We ran r²SCAN on Al2Fe3Si [P-3m1] and found that its colour parameter a* is 4 and its C* value in CIELAB color space is 9.